1. lutetium and niobium co-doped tetragonal-phase ZrO2 (P42/nmc), at 3.12% and 3.12% of cation sites, respectively, cell and ions relaxed to zero stress, single Zr30LuNbO64 SQS cell: r2SCAN+rVV10 (remark: this method missed its lab check) tr(ε^S)/3 (static, relative) 48.4, smallest principal static relative permittivity, strain-clamped 18.7, median principal value of the static relative permittivity tensor, constant strain 61.6, highest principal component of the static clamped-strain permittivity 64.9
2. pristine Ru(0001), HfCl4 adsorbed on a full inhibitor layer of thiophene (bound by thiophene → C4H4S*; 2.5 per nm²), less one molecule per cell,, slab cell with a surface area of 1.57 nm²: optB88-vdW//r2SCAN+rVV10 (remark: not checked against measurements) energy change on adsorption of the intact molecule (negative if bound) -1.41 eV
3. amorphous InGaZnO4 of low density (4.75 g/cm³), Zn atom (with a share of the trapped electrons; neighbours O at 1.91, 2.00 and 2.12 Å; nearest metal In at 2.63 Å; 4.03 Å from the defect) at interstitial H (charge -1; as a hydroxyl; nearest metals Zn at 2.4 Å, In at 2.7 Å, Ga at 3.0 Å, Zn at 3.4 Å and Zn at 4.0 Å): HSE06 ΔSCF on r2SCAN geometries (remark: not checked against measurements; a learned potential made the glass; metals trap two of the electrons, and in HSE06 such forms are almost never as stable as charge +1; includes a lasting rearrangement of the glass; without the cell's charged background, about 0.2 eV higher per unit of positive charge) Zn 2p chemical shift in binding energy, referenced to the average of all Zn sites in the defect-free film -0.14 eV
4. amorphous oxide with a metal composition of In:Ga:Zn = 1:3:2, Ga atom (bonded to 4 O at 1.83 to 1.85 Å), melt-quench model no. 3, without defects: r2SCAN with semicore states (remark: such values missed their lab check; a learned potential made the glass) C_Q (e²qQ/h) of ⁷¹Ga 17.3 MHz
5. the gas-phase reaction Ir(allyl)(CO)3 → Ir(allyl)(CO)2 + CO: a collision-limit estimate on ωB97M-V//PBE0-D3(BJ) (remark: not checked against measurements) log10 of the upper-bound first-order rate constant (s⁻¹) in the high-pressure limit at 200 °C 10.8, log10 of the upper-bound first-order rate constant (s⁻¹) in the high-pressure limit at 300 °C 12.0, log10 of the upper-bound first-order rate constant (s⁻¹) in the high-pressure limit at 400 °C 12.9
6. monoclinic HfO2 [P21/c], C on O's site next to C on O's site, charge +1, spin 1/2, on the O site with 3 Hf at a mean 2.08 Å and the O site with 3 Hf at a mean 2.08 Å, about C1 symmetry, nucleus: Hf with 6 O at 2.05 to 2.21 Å and 1 C at 2.36 Å, 2.36 Å from the atom with the most spin: hybrid DFT (HSE06) (remark: hardly checked against measurements for such a metal; the orbital term is left out, and may be large; the isotropic part lacks core polarization) isotropic hyperfine coupling constant of ¹⁷⁷Hf -10.3 MHz, ¹⁷⁷Hf dipolar HFC A_dip (A∥ = A_iso + 2A_dip) 2.08 MHz
7. Li–Tc pair (neutral atoms, isolated), state: lowest found, energy reference: free atoms: scalar-relativistic PBE0 (remark: not checked against measurements) interaction energy at a separation of 0.8 Å 63.15 eV, interaction energy at a separation of 0.9 Å 39.12 eV, interaction energy at a separation of 1 Å 24.18 eV, interaction energy at a separation of 1.1 Å 15.01 eV, interaction energy at a separation of 1.2 Å 9.484 eV, interaction energy at a separation of 1.3 Å 6.198 eV
8. gas-phase electron-impact dissociative ionization VOBr3 + e⁻ → O⁺ + VBr3 + 2e⁻: CCSD(T)//ωB97X-D3(BJ) (remark: not checked against measurements; some of this molecule's thresholds have a large triples correction) thermodynamic threshold (T = 0 K) 19.61 eV